Compound	Symmetry	Case	Functional	Remark	Result
La3Pd3Ge	Imm2	-	DFT (r2SCAN)	-	net magnetic moment μ 0.00 Bohr magnetons per atom
YNb2O6	Pnma	-	DFT (r2SCAN)	the magnetic order is undecided	maximum magnetic moment on an individual atom 0.23 μB; volume magnetization μ_0M 0.11 T; energy gain of the FM state over the most stable alternative spin configuration 1 meV per magnetic atom
K3As	P63/mmc	(10-10) surface	r²SCAN+rVV10	-	surface energy 0.27 J/m^2
HfTe2O5F2	Cmme	-	HSE06+D3	-	ΔE_f -2.04 eV per atom
SrGaSn5	Cm	-	DFT (PBEsol)	-	mass per unit volume 5.99 g/cm3; electronic DOS g(E_F) 0.12 per eV per atom
Ti2VCN2	Immm	-	DFT (r2SCAN)	-	shear modulus 207 GPa; elastic modulus (E) 496 GPa
Na2OsF7	P-3	-	DFT (r2SCAN)	the magnetic order is undecided	net magnetic moment μ 0.00 Bohr magnetons per atom
CuO2	C2/c	-	r²SCAN+U	-	bulk modulus B 125 GPa
Fe3RhGe4	R3	double counting: fixed, bands: r2scan, kelvin: 600	r²SCAN+DMFT at 600 K with a fixed double counting	-	percentage of magnetic-ion-derived states at the poorer edge of the DMFT gap E_g, reported as 0 if E_g is zero or set by a wide band 0.00 %
Mg4HfN4	Pnnm	-	r²SCAN+rVV10	-	calculated bandgap energy 2.80 eV
La2CuSiN4	C2/m	-	DFT (r2SCAN)	-	calculated bandgap energy 0.00 eV
Li6Ta3Cl13	Fm-3m	-	DFT (r2SCAN)	-	cell volume per atom 23.4 Å³/atom
orthorhombic LaFeO3	-	(010) surface	DFT (r2SCAN)	-	surface energy 1.14 J/m^2
Pt4CuSb3	C2/m	-	r²SCAN+rVV10	-	mass per unit volume 13.37 g/cm3; energy relative to the most stable decomposition products 35 meV atom⁻¹; E_coh per atom 4.96 eV per atom; electronic DOS g(E_F) 0.43 per eV per atom
CuGa2RhS5	Cm	-	r²SCAN+rVV10	-	mass per unit volume 4.52 g/cm3; energy relative to the most stable decomposition products 17 meV atom⁻¹; E_coh per atom 4.20 eV per atom
HfMo3O6	C2	-	DFT (r2SCAN)	-	net magnetic moment μ 0.00 Bohr magnetons per atom